Computed values

compound  symmetry  system  method  remark  isotropic HFCC of ²⁹Si [MHz]  b(²⁹Si) (A∥ = a + 2b) [MHz]
diamond cubic Si  Fd-3m  interstitial vanadium (V, which isn't a vacancy), charge +2, spin 3/2, about Td symmetry, nucleus: Si with 4 Si at 2.34 to 2.42 Å and 1 V at 2.48 Å, 2.48 Å from the atom with the most spin, mean of 4 alike  DFT-HSE06  the isotropic part lacks core polarization  16.7  0.01
4H-carborundum  P6_3mc, hexagonal  Ni_{Si} center, 4H polytype, charge -1, spin 3/2, on the hexagonal site of Si, about C3v symmetry, nucleus: Si with 4 C at 1.88 to 1.89 Å, 6.17 Å from the atom with the most spin, mean of 3 alike  DFT-HSE06  the isotropic part lacks core polarization  -1.36  -0.12